According to r²SCAN, Co4CeB4 in P4_2/nmc has an incompressibility of 231 GPa. At the r²SCAN level, ordered Mg1.5Zn3.5Ga in R-3m shows an incompressibility of 70 GPa.